First-principles data

[LDA] Zr4RuRh (101) [P4/mmm], 15.6 Å film: density of states within about 0.2 eV of the Fermi level = 0.883 states/eV per atom
[PET-OMat-S (machine-learned potential)] Nb2C [P-3m1], Mn_Nb center, 1 in 18: substitution energy = 1.3 eV
[SOGGA] MnAu6CdAg [Cm]: density of states within about 0.4 eV of the Fermi level = 0.309 states/eV per atom, spin polarisation near the Fermi level = -9.63 %, largest spin moment on one atom = 3.940 μB
[HISS] Li2TeI6, V_Li^{0} center in a sheet, 63-atom cell: net spin moment of the cell = 1 μB, largest spin moment on one atom = 0.059 μB
[HSE06+D3] MnS6F2 [C2/m], freestanding sheet, 1 layer (remark: not the ground state): cleavage energy = 0.3 J/m²
[PET-OMat-S (machine-learned potential)] KGeH3 [Pmn2_1], V_H^{0} center (site 2 of 2), 40-atom cell, from the pure elements: defect formation energy = 0.9 eV
[HSE06] In14SnAs11Sb2 [P1]: calculated gap between filled and empty levels = 0.000 eV
[mBEEF] Ge5Si4C (11-20) [R3m], 5.7 Å film: calculated band gap = 0.0 eV
[HSE06] Rb2PdH2 [I4/mmm]: calculated smallest direct gap = 2.011 eV
[HSE06] La3IrPt2 [C2/m], Fe_Pt center (site 1 of 2), 1 in 12: density of states within about 0.4 eV of the Fermi level = 0.504 states/eV per atom, spin polarisation near the Fermi level = -2.27 %, net spin moment of the cell = 2.568 μB, largest spin moment on one atom = 3.058 μB
[r2SCAN] Ti3InO [Cmcm], Ti_In^{0} center, 30-atom cell: mean outward shift of the defect site's first shell of neighbours = -0.049 Å, largest shift of a host atom = 0.073 Å
[LDA] CuCrGeS4 [C2/m], S_Ge^{0} center, 28-atom cell, from the pure elements (remark: doubtful: it includes the strain energy of another functional's geometry): defect formation energy = 1.6 eV
[r2SCAN] In2AlP3 [C222], V_P^{0} center (next to 1 Al and 3 In), 24-atom cell (remark: doubtful: the moment doesn't fit the electron count, so bands are partly filled on this k-mesh): calculated widest gap near the Fermi level = 0.369 eV, calculated gap between filled and empty levels = 0.000 eV
[HSE06] LiCdInTe2Se [P1]: bulk modulus = 30 GPa
[PET-OMat-S (machine-learned potential)] CaMgFe6O10 [Amm2] (remark: doubtful: the cell and its end members may not have kept one structure): energy of mixing from CaFe3O5 and MgFe3O5 in the Cmcm structure = 5.284 meV/atom
[r2SCAN] rock-salt TaC [Fm-3m], Ge substituting for C, 1 in 27: lattice constant a = 4.494 Å, mean distance from the doped site to its 6 nearest neighbours = 2.440 Å, change in volume per atom = 2.109 %
[PBEsol] Ru2CoNi2Al3 [R3m]: energy of formation = -0.4 eV per atom
[HSE06] CsLiI2 (100) [Immm], 11.7 Å film: ionization potential = 6.2 eV
[HSE06+D3(BJ)] Hf3PtS4Se4 [Cm], neutral S vacancy (site 1 of 4), 24-atom cell, from the pure elements (remark: doubtful: it includes the strain energy of another functional's geometry): defect formation energy = 2.1 eV
[r2SCAN] Rb2NaIrBr6 [P-3m1], (11-20) surface, 11.0 Å film: surface energy = 0.2 J/m²
[LDA] BaAlSnH [P3m1]: calculated band gap = 0.7 eV
[SevenNet-l3i5 (machine-learned potential)] RuFe2Al3 [P4/mmm] (remark: without LO-TO splitting): top optical phonon = 349 cm⁻¹
[r2SCAN] MgP2 [Cmce], Te substituting for P (4-fold site), 1 in 24 (remark: doubtful): substitution energy = 1.6 eV
[PBEsol] BaVF6 (11-20) [R-3], 7.4 Å film: net moment = 0.1 μB per atom